Simulation summary

- rutile TiO2 (space group P42/mnm): PW91 calculated smallest direct gap 1.845 eV; vs experiment: smallest direct gap 3.2 eV (rutile)